First-principles data

Crystal; Symmetry; System; Theory; Remark; Result
HfO2; P42/nmc; Mg on Hf's site; HSE06 hybrid DFT; -; "nearest-neighbour distance d_NN of Mg (neighbour: O), charge +2 2.02 Å; magnesium displacement from the lattice site in the +2 charge state 0.30 Å; nearest-neighbour distance d_NN of Mg (neighbour: O), charge 0 1.97 Å; magnesium displacement from the lattice site in the 0 charge state 0.31 Å; nearest-neighbour distance d_NN of Mg (neighbour: O), charge -2 2.06 Å; magnesium displacement from the lattice site in the -2 charge state 0.01 Å"
amorphous InGaZnO₄ with a low mass density of 5.24 g cm⁻³; -; "O atom (bonded to 2 In and 2 Zn; 2.71 Å from the defect) at an O vacancy (charge 0; the missing O was bonded to 1 In, 1 Ga and 1 Zn; nearest metals Ga at 1.5 Å, Zn at 1.7 Å, In at 2.3 Å, Zn at 3.0 Å and Zn at 3.2 Å)"; r2SCAN meta-GGA; "such values missed their lab check; a learned potential made the glass; the structure isn't a minimum in HSE06"; "¹⁷O quadrupolar coupling constant C_Q -2.11 MHz; η (EFG) 0.78"
MoO(NH)(OH)Cl adsorbate on the mixed molybdenum/nitrogen termination of beta-Mo₂N(001); -; -; RPBE//rev-vdW-DF2; the same calculation in rev-vdW-DF2 missed its lab check; formation energy w.r.t. Mo(s) + HCl(g) + NH₃(g) + H₂O(g) + H₂(g) -3.10 eV
hydroxylated α-Al₂O₃ (0001) facet with bridge-bonded OH at a surface concentration of 15.3/nm²; -; intact adsorbed SiCl2, coverage 0.73 per nm²; r²SCAN on r²SCAN+rVV10 geometries; -; ΔVL on adsorption with respect to the adsorbate-free substrate 1.15 eV